Within r²SCAN, tetragonal Nb4C2N (I4/mmm, #139) is found to have an average volume per atom of 12.4 Å³ per atom.
Within r²SCAN, tetragonal EuAu2Ga2 (I4/mmm, #139) is found to have an average volume per atom of 20.8 Å³ per atom.